Formula, Case, Method, Remark, Result
amorphous oxide with a metal composition of In:Ga:Zn = 1:1:2, "O atom (neighbours Zn at 1.94 Å (which has 4 O), Zn at 2.02 Å (4 O), Zn at 2.05 Å (4 O), In at 2.14 Å (6 O)), defect-free quenched configuration #4", DFT (r2SCAN), not checked against measurements; a learned potential made the glass, O 1s BE shift (initial state only) vs. mean O BE of the defect-free film -0.12 eV
amorphous oxide of In and Zn in the atomic ratio 1:3, "O atom (bonded to 1 In and 3 Zn; 3.39 Å from the defect) at an O vacancy holding two H (charge +2; as one H on metal and a hydroxyl; the missing O was bonded to 3 In and 1 Zn; nearest metals Zn at 2.1 Å, In at 2.1 Å, In at 2.2 Å, In at 2.7 Å and Zn at 2.8 Å)", DFT (r2SCAN), "not checked against measurements; a learned potential made the glass; without the cell's charged background, about 0.2 eV higher per unit of positive charge; with the core hole its sign may differ", O 1s BE shift (initial state only) vs. mean O BE of the defect-free film 0.17 eV; initial-state chemical shift of the O 1s XPS binding energy from the same atom's defect-free value 0.19 eV
amorphous oxide with a metal composition of In:Ga:Zn = 3:1:1, "O atom (bonded to 4 In; 3.50 Å from the defect) at interstitial H (charge +1; as a hydroxyl; nearest metals In at 2.5 Å, Ga at 2.6 Å, In at 2.7 Å, In at 2.7 Å and In at 2.8 Å)", DFT (r2SCAN), "not checked against measurements; a learned potential made the glass; without the cell's charged background, about 0.2 eV higher per unit of positive charge; with the core hole its sign may differ", O 1s BE shift (initial state only) vs. mean O BE of the defect-free film -0.45 eV; initial-state chemical shift of the O 1s XPS binding energy from the same atom's defect-free value 0.07 eV
amorphous oxide with a metal composition of In:Ga:Zn = 5:1:3, "O atom (bonded to 2 In, 1 Ga and 1 Zn; 2.86 Å from the defect) (the lower in shift of 2 such) at an O vacancy holding one H (charge +1; as H on metal; the missing O was bonded to 2 In and 1 Zn; nearest metals In at 2.1 Å, In at 2.1 Å, Zn at 2.2 Å, In at 3.2 Å and Zn at 3.2 Å)", DFT (r2SCAN), "not checked against measurements; a learned potential made the glass; without the cell's charged background, about 0.2 eV higher per unit of positive charge; with the core hole its sign may differ", O 1s BE shift (initial state only) vs. mean O BE of the defect-free film 0.09 eV; initial-state chemical shift of the O 1s XPS binding energy from the same atom's defect-free value 0.07 eV
amorphous In-Ga-Zn oxide (In:Ga:Zn = 1:3:2), "O atom (bonded to 1 In and 2 Ga; 2.93 Å from the defect) at an O vacancy holding one H (charge +1; as H on metal; the missing O was bonded to 1 In, 1 Ga and 1 Zn; nearest metals Zn at 1.8 Å, In at 2.2 Å, Ga at 2.7 Å, Zn at 3.3 Å and Zn at 3.7 Å)", DFT (r2SCAN), "not checked against measurements; a learned potential made the glass; without the cell's charged background, about 0.2 eV higher per unit of positive charge; with the core hole its sign may differ", O 1s BE shift (initial state only) vs. mean O BE of the defect-free film 0.14 eV; initial-state chemical shift of the O 1s XPS binding energy from the same atom's defect-free value 0.14 eV
amorphous In-Ga-Zn oxide (In:Ga:Zn = 2:1:1), "O atom (bonded to 3 In and 1 Ga; 2.91 Å from the defect) at interstitial H (charge -1; as a hydroxyl; nearest metals Ga at 2.4 Å, Ga at 2.7 Å, In at 2.7 Å, Ga at 2.8 Å and Ga at 3.1 Å)", DFT (r2SCAN), "not checked against measurements; a learned potential made the glass; the structure isn't a minimum in HSE06; it may ionize in a larger cell; metals trap two of the electrons, and in HSE06 such forms are almost never as stable as charge +1; without the cell's charged background, about 0.2 eV higher per unit of positive charge; with the core hole its sign may differ", O 1s BE shift (initial state only) vs. mean O BE of the defect-free film 0.05 eV; initial-state chemical shift of the O 1s XPS binding energy from the same atom's defect-free value -0.39 eV
amorphous oxide of In and Ga in the atomic ratio 1:1, "O atom (bonded to 2 In and 1 Ga; 3.75 Å from the defect) at an O vacancy holding one H (charge -1; as H on metal; the missing O was bonded to 3 In; nearest metals In at 1.7 Å, In at 1.9 Å, In at 2.4 Å, Ga at 3.4 Å and In at 3.4 Å)", DFT (r2SCAN), "not checked against measurements; a learned potential made the glass; metals trap two of the electrons, and in HSE06 such forms are almost never as stable as charge +1; without the cell's charged background, about 0.2 eV higher per unit of positive charge; with the core hole its sign may differ", O 1s BE shift (initial state only) vs. mean O BE of the defect-free film -0.07 eV; initial-state chemical shift of the O 1s XPS binding energy from the same atom's defect-free value -0.07 eV
amorphous oxide with a metal composition of In:Ga:Zn = 3:1:2, "O atom (bonded to 1 In and 2 Zn; 2.93 Å from the defect) at interstitial H (charge -1; as a hydroxyl; nearest metals Zn at 2.2 Å, In at 2.4 Å, In at 2.6 Å, In at 2.7 Å and Ga at 3.0 Å)", DFT (r2SCAN), "not checked against measurements; a learned potential made the glass; metals trap two of the electrons, and in HSE06 such forms are almost never as stable as charge +1; without the cell's charged background, about 0.2 eV higher per unit of positive charge; with the core hole its sign may differ", O 1s BE shift (initial state only) vs. mean O BE of the defect-free film -0.46 eV; initial-state chemical shift of the O 1s XPS binding energy from the same atom's defect-free value 0.00 eV
amorphous InGaZnO4, "O atom (bonded to 1 In and 2 Ga; 3.03 Å from the defect) at an O vacancy holding one H (charge +1; as H on metal; the missing O was bonded to 3 In and 1 Ga; nearest metals In at 1.9 Å, In at 2.1 Å, Ga at 2.4 Å, In at 2.4 Å and Ga at 3.3 Å)", DFT (r2SCAN), "not checked against measurements; a learned potential made the glass; includes a lasting rearrangement of the glass; without the cell's charged background, about 0.2 eV higher per unit of positive charge; with the core hole its sign may differ", O 1s BE shift (initial state only) vs. mean O BE of the defect-free film 0.20 eV; initial-state chemical shift of the O 1s XPS binding energy from the same atom's defect-free value 0.51 eV
amorphous In2O3 (a-In2O3), "O atom (bonded to 4 In; 3.99 Å from the defect) at an O vacancy holding one H (charge +1; as H on metal; the missing O was bonded to 3 In; nearest metals In at 2.2 Å, In at 2.2 Å, In at 2.3 Å, In at 3.8 Å and In at 3.8 Å)", DFT (r2SCAN), "not checked against measurements; a learned potential made the glass; without the cell's charged background, about 0.2 eV higher per unit of positive charge; with the core hole its sign may differ", O 1s BE shift (initial state only) vs. mean O BE of the defect-free film 0.75 eV; initial-state chemical shift of the O 1s XPS binding energy from the same atom's defect-free value 0.05 eV
amorphous oxide with a metal composition of In:Ga:Zn = 4:2:3, "O atom (bonded to 2 In, 1 Ga and 1 Zn; 2.72 Å from the defect) at an O vacancy holding one H (charge +1; as H on metal; the missing O was bonded to 3 In and 1 Zn; nearest metals In at 2.1 Å, In at 2.3 Å, Zn at 2.3 Å, In at 2.4 Å and Zn at 3.2 Å)", DFT (r2SCAN), "not checked against measurements; a learned potential made the glass; without the cell's charged background, about 0.2 eV higher per unit of positive charge; with the core hole its sign may differ", O 1s BE shift (initial state only) vs. mean O BE of the defect-free film 0.33 eV; initial-state chemical shift of the O 1s XPS binding energy from the same atom's defect-free value 0.44 eV
amorphous oxide with a metal composition of In:Ga:Zn = 1:2:1, "O atom (bonded to 2 In, 1 Ga and 1 Zn; to 1 In, 1 Ga and 1 Zn without the defect; 2.42 Å from the defect) at an O vacancy holding one H (charge +1; as H on metal; the missing O was bonded to 1 In, 2 Ga and 1 Zn; nearest metals Zn at 1.9 Å, In at 2.0 Å, Ga at 2.4 Å, Ga at 2.9 Å and Ga at 3.2 Å)", DFT (r2SCAN), "not checked against measurements; a learned potential made the glass; includes a lasting rearrangement of the glass; without the cell's charged background, about 0.2 eV higher per unit of positive charge; with the core hole its sign may differ", O 1s BE shift (initial state only) vs. mean O BE of the defect-free film -0.34 eV; initial-state chemical shift of the O 1s XPS binding energy from the same atom's defect-free value 0.21 eV
amorphous Ga2O3 (a-Ga2O3), "O atom (bonded to 3 Ga; 2.66 Å from the defect) at an O vacancy (charge 0; the missing O was bonded to 4 Ga; nearest metals Ga at 1.5 Å, Ga at 1.8 Å, Ga at 2.3 Å, Ga at 2.3 Å and Ga at 3.4 Å)", DFT (r2SCAN), not checked against measurements; a learned potential made the glass; with the core hole its sign may differ, O 1s BE shift (initial state only) vs. mean O BE of the defect-free film -0.53 eV; initial-state chemical shift of the O 1s XPS binding energy from the same atom's defect-free value -0.25 eV
amorphous In-Ga-Zn oxide (In:Ga:Zn = 5:1:6), "O atom (bonded to 1 In and 3 Zn; 3.01 Å from the defect) at interstitial H (charge -1; as a hydroxyl; nearest metals Zn at 2.3 Å, Zn at 2.4 Å, Zn at 2.8 Å, Zn at 2.8 Å and In at 2.8 Å)", DFT (r2SCAN), "not checked against measurements; a learned potential made the glass; it may ionize in a larger cell; metals trap two of the electrons, and in HSE06 such forms are almost never as stable as charge +1; includes a lasting rearrangement of the glass; without the cell's charged background, about 0.2 eV higher per unit of positive charge; with the core hole its sign may differ", O 1s BE shift (initial state only) vs. mean O BE of the defect-free film 0.19 eV; initial-state chemical shift of the O 1s XPS binding energy from the same atom's defect-free value 0.16 eV
amorphous Ga-Zn oxide (Ga:Zn = 5:1), "O atom (bonded to 3 Ga; 3.00 Å from the defect) at interstitial H (charge -1; as a hydroxyl; nearest metals Ga at 2.4 Å, Ga at 2.6 Å, Ga at 2.6 Å, Ga at 2.8 Å and Zn at 2.8 Å)", DFT (r2SCAN), "not checked against measurements; a learned potential made the glass; it may ionize in a larger cell; metals trap two of the electrons, and in HSE06 such forms are almost never as stable as charge +1; includes a lasting rearrangement of the glass; without the cell's charged background, about 0.2 eV higher per unit of positive charge; with the core hole its sign may differ", O 1s BE shift (initial state only) vs. mean O BE of the defect-free film -0.43 eV; initial-state chemical shift of the O 1s XPS binding energy from the same atom's defect-free value -0.48 eV
amorphous In-Zn oxide (In:Zn = 1:1), "O atom (bonded to 3 In and 1 Zn; 3.48 Å from the defect) at interstitial H (charge +1; as a hydroxyl; nearest metals Zn at 2.2 Å, Zn at 2.4 Å, Zn at 2.5 Å, In at 2.6 Å and In at 2.7 Å)", DFT (r2SCAN), "not checked against measurements; a learned potential made the glass; includes a lasting rearrangement of the glass; without the cell's charged background, about 0.2 eV higher per unit of positive charge; with the core hole its sign may differ", O 1s BE shift (initial state only) vs. mean O BE of the defect-free film -0.19 eV; initial-state chemical shift of the O 1s XPS binding energy from the same atom's defect-free value 0.08 eV
amorphous oxide with a metal composition of In:Ga:Zn = 1:3:6, "O atom (neighbours Zn at 1.86 Å (which has 3 O), Zn at 1.90 Å (4 O), Zn at 1.94 Å (4 O); 2.72 Å from the defect) at an O vacancy holding one H (charge -1; as H on metal; the missing O was bonded to 1 In, 1 Ga and 1 Zn; nearest metals Ga at 2.1 Å, Zn at 2.3 Å, Zn at 3.1 Å, In at 3.4 Å and Zn at 3.5 Å)", DFT (r2SCAN), "not checked against measurements; a learned potential made the glass; it may ionize in a larger cell; metals trap two of the electrons, and in HSE06 such forms are almost never as stable as charge +1; without the cell's charged background, about 0.2 eV higher per unit of positive charge; with the core hole its sign may differ", O 1s BE shift (initial state only) vs. mean O BE of the defect-free film -0.14 eV; initial-state chemical shift of the O 1s XPS binding energy from the same atom's defect-free value 0.55 eV
amorphous oxide of In and Ga in the atomic ratio 1:5, "O atom (bonded to 1 In and 2 Ga; 2.68 Å from the defect) at an O vacancy holding one H (charge +1; as H on metal; the missing O was bonded to 3 Ga; nearest metals Ga at 1.8 Å, Ga at 2.2 Å, Ga at 2.3 Å, Ga at 2.8 Å and Ga at 3.4 Å)", DFT (r2SCAN), "not checked against measurements; a learned potential made the glass; without the cell's charged background, about 0.2 eV higher per unit of positive charge; with the core hole its sign may differ", O 1s BE shift (initial state only) vs. mean O BE of the defect-free film 0.01 eV; initial-state chemical shift of the O 1s XPS binding energy from the same atom's defect-free value 0.12 eV
amorphous oxide of In and Ga in the atomic ratio 3:1, "O atom (bonded to 4 In; 2.69 Å from the defect) at interstitial H (charge +1; as a hydroxyl; nearest metals Ga at 2.3 Å, In at 2.6 Å, In at 2.8 Å, In at 3.0 Å and In at 3.0 Å)", DFT (r2SCAN), "not checked against measurements; a learned potential made the glass; without the cell's charged background, about 0.2 eV higher per unit of positive charge; with the core hole its sign may differ", O 1s BE shift (initial state only) vs. mean O BE of the defect-free film 0.43 eV; initial-state chemical shift of the O 1s XPS binding energy from the same atom's defect-free value -0.08 eV
amorphous oxide with a metal composition of In:Ga:Zn = 1:1:4, "O atom (bonded to 1 In, 1 Ga and 1 Zn; to 1 In, 1 Ga and 2 Zn without the defect; 2.10 Å from the defect) at an O vacancy holding one H (charge -1; as H on metal; the missing O was bonded to 1 In, 1 Ga and 2 Zn; nearest metals Zn at 1.6 Å, In at 1.6 Å, Zn at 2.1 Å, Zn at 2.4 Å and Ga at 2.9 Å)", DFT (r2SCAN), "not checked against measurements; a learned potential made the glass; it may ionize in a larger cell; metals trap two of the electrons, and in HSE06 such forms are almost never as stable as charge +1; without the cell's charged background, about 0.2 eV higher per unit of positive charge; with the core hole its sign may differ", O 1s BE shift (initial state only) vs. mean O BE of the defect-free film -0.40 eV; initial-state chemical shift of the O 1s XPS binding energy from the same atom's defect-free value -0.24 eV
amorphous In-Ga-Zn oxide (In:Ga:Zn = 2:1:2), "O atom (bonded to 3 In and 1 Zn; 3.88 Å from the defect) at an O vacancy (charge +2; the missing O was bonded to 1 Ga and 3 Zn; nearest metals Ga at 1.8 Å, Zn at 2.0 Å, Zn at 2.2 Å, Zn at 2.7 Å and In at 3.6 Å)", DFT (r2SCAN), "not checked against measurements; a learned potential made the glass; without the cell's charged background, about 0.2 eV higher per unit of positive charge; with the core hole its sign may differ", O 1s BE shift (initial state only) vs. mean O BE of the defect-free film 0.32 eV; initial-state chemical shift of the O 1s XPS binding energy from the same atom's defect-free value 0.21 eV
amorphous oxide of Ga and Zn in the atomic ratio 2:1, "O atom (bonded to 3 Ga; 2.80 Å from the defect) at interstitial H (charge -1; as H on metal; nearest metals Ga at 1.6 Å, Ga at 2.1 Å, Ga at 2.9 Å, Zn at 3.1 Å and Zn at 3.2 Å)", DFT (r2SCAN), "not checked against measurements; a learned potential made the glass; usually not the lowest form at this charge; includes a lasting rearrangement of the glass; without the cell's charged background, about 0.2 eV higher per unit of positive charge; with the core hole its sign may differ", O 1s BE shift (initial state only) vs. mean O BE of the defect-free film -0.18 eV; initial-state chemical shift of the O 1s XPS binding energy from the same atom's defect-free value -0.25 eV
amorphous oxide of In and Zn in the atomic ratio 2:1, "O atom (bonded to 2 In and 1 Zn; 3.12 Å from the defect) at an O vacancy (charge +2; the missing O was bonded to 3 In; nearest metals In at 2.2 Å, In at 2.2 Å, In at 2.8 Å, In at 3.3 Å and In at 3.6 Å)", DFT (r2SCAN), "not checked against measurements; a learned potential made the glass; includes a lasting rearrangement of the glass; without the cell's charged background, about 0.2 eV higher per unit of positive charge; with the core hole its sign may differ", O 1s BE shift (initial state only) vs. mean O BE of the defect-free film 0.14 eV; initial-state chemical shift of the O 1s XPS binding energy from the same atom's defect-free value -0.02 eV
amorphous oxide with a metal composition of In:Ga:Zn = 2:2:1, "O atom (bonded to 1 In, 2 Ga and 1 Zn; 2.80 Å from the defect) at interstitial H (charge +1; as a hydroxyl; nearest metals Ga at 2.3 Å, Ga at 2.5 Å, Ga at 2.6 Å, In at 2.7 Å and In at 3.5 Å)", DFT (r2SCAN), "not checked against measurements; a learned potential made the glass; includes a lasting rearrangement of the glass; without the cell's charged background, about 0.2 eV higher per unit of positive charge; with the core hole its sign may differ", O 1s BE shift (initial state only) vs. mean O BE of the defect-free film 0.25 eV; initial-state chemical shift of the O 1s XPS binding energy from the same atom's defect-free value 0.09 eV